- CoAu2In2 (P-3m1): SCAN+rVV10 net spin moment 0.4 μB/atom
- Cs4CrSnBr12 (R-3m): TM net spin moment 0.1 μB/atom
- Ni5B2 (No. 65): mBEEF net spin moment 0.3 μB/atom
- MnFe3Pb4 (No. 146): r2SCAN meta-GGA net spin moment 1.4 μB/atom
- MnIr2Zn (P4/mmm): DFT (PBEsol) (remark: not the ground state; doubtful) net spin moment 0.2 μB/atom
- MgFe2Pd9 (No. 139): r2SCAN meta-GGA net spin moment 0.8 μB/atom
- AgFe2GaTe4 (No. 42): HSE06 hybrid DFT (remark: not the ground state) net spin moment 1.0 μB/atom
- TaTi5C4 (No. 156): MS-PBEl net spin moment 0.1 μB/atom
- Mg4FeSTe4 (No. 82): DFT (PBEsol) net spin moment 0.4 μB/atom
- Pt2NiZn (No. 139), spins alternating (110) planes: HSE06 hybrid DFT net spin moment 0.0 μB/atom
- Zr2FeZn3 (No. 194): optB86b-vdW net spin moment 0.1 μB/atom
- Pd2Co3Pt2Ni (I-4m2): r2SCAN meta-GGA net spin moment 1.1 μB/atom
- Co3Ni2Cu2 (No. 160): r2SCAN meta-GGA net spin moment 1.0 μB/atom
- CoPt2Cu2 (No. 164), +2.4% uniaxial strain along [0001]: PBEsol+SOC net spin moment 0.4 μB/atom
- nickel(III) phosphate (NiPO4) (No. 88), at 6 GPa: DFT (PBEsol) net spin moment 0.5 μB/atom
- Ru2CoNi2Al3 (No. 160), +3% uniaxial strain along [1-100]: HSEsol (remark: doubtful: the cells may be in different spin or electronic states, so their differences needn't come from the stated change) net spin moment 0.4 μB/atom
- Ba2CoZnO2S2 (No. 156), on the lattice of Sr2CoZnO2S2: DFT (PBEsol) net spin moment 0.4 μB/atom
- MgMnSe2 (No. 115): TPSSh net spin moment 1.2 μB/atom
- CrRu2Ni9 (No. 123): DFT-LDA net spin moment 0.2 μB/atom
- KErO2 (No. 166), +1.6% uniaxial strain along [0001]: HSE06 hybrid DFT net spin moment 0.8 μB/atom
- W5Mn3 (P4/mmm): DFT (PBEsol) net spin moment 0.3 μB/atom
- AgRuNi2C (P4/mmm), on the lattice of MgRuNi2C: r2SCAN meta-GGA (remark: doubtful) net spin moment 0.0 μB/atom
- Ca2CrO4 (I4/mmm), spins alternating (110) planes: HSE06 hybrid DFT net spin moment 0.0 μB/atom
- Y2CoPt3Si4 (No. 115): r2SCAN meta-GGA net spin moment 0.1 μB/atom
- CsOsBr6 (No. 166): BLYP net spin moment 0.4 μB/atom
- Fe2NiB3 (No. 155), on the lattice of Fe2RuB3: DFT-LDA net spin moment 0.2 μB/atom
- MnPd (No. 123), at 12 GPa: DFT (PBEsol) (remark: not the ground state) net spin moment 2.1 μB/atom
- CoAuAgIn (No. 119), at 6 GPa: DFT-LDA net spin moment 0.0 μB/atom
- CuMnO2 (No. 2), +1% uniaxial strain along [100]: DFT (PBEsol) net spin moment 0.0 μB/atom
- Y2CoCrO6 (No. 148): HSEsol net spin moment 0.3 μB/atom
- Cs2FeBrF6 (I4/mmm): LDA+U net spin moment 0.5 μB/atom
- β-manganese dioxide (No. 136), +1.5% biaxial strain in the (001) plane: DFT-LDA net spin moment 0.0 μB/atom